Computed values

Cu3NiPd2O6 [Pmna]
functional: HSE06
calculated least direct gap: 3.14 eV

Pd2CuZn2Ga [Pmc2_1]
functional: r²SCAN
formation energy: -0.42 eV per atom

CsCuSiTe3 [C222_1]
functional: r2SCAN+rVV10
magnetic moment: 0.00 μB per atom

Co2GaAs [Pmm2], spin-orbit: if heavy
functional: phonons alone in r2SCAN, at 300 K
phonon-limited resistivity at 300 K in r2SCAN, with any correction for spin-orbit coupling: 8.96 μΩ cm
mean free path of electrons at 300 K in r2SCAN, with any correction for spin-orbit coupling: 13.1 nm

LaCu3Ga4O12 [Im-3]
functional: r2SCAN+U
formation energy: -1.79 eV per atom

scandium borate (ScBO3) [P2_1/c], (21-1) slab
functional: r²SCAN
remark: perhaps lowered by a distortion
surface energy: 0.91 J/m²

Cs2CdGeTe4 [Fddd]
functional: r2SCAN+rVV10
density: 4.74 g/cm³
energy above competing phases: 48 meV/atom
cohesive energy: 2.83 eV/atom

ordered W0.5Mo0.5Se2 [P-6m2]
functional: rev-vdW-DF2
volume: 20.6 Å³ per atom

CaCo3O(PO4)3 [P2_1/m]
functional: r2SCAN+U
magnetic moment: 0.00 μB per atom

CaMg2Bi2 [P-3m1]
functional: r2SCAN+rVV10
lattice thermal conductivity in its best direction at 300 K by the Boltzmann equation in r2SCAN: 5.12 W/(m K)

Ba2SrO3 [Immm]
functional: r²SCAN
formation energy: -2.81 eV per atom

KSrNi2H6 [Fm-3m], (331) slab
functional: r²SCAN
surface energy: 0.66 J/m²